{"formula": "Al₃AgNiPt", "sg": "P4mm, tetragonal", "xc": "HISS+SOC", "V/N [Å³ per atom]": 14.1}
{"formula": "In₂Y₂S", "sg": "R3̄m, rhombohedral", "case": "+1% biaxial strain in the (0001) plane", "xc": "r²SCAN+D3(BJ)", "V/N [Å³ per atom]": 26.4}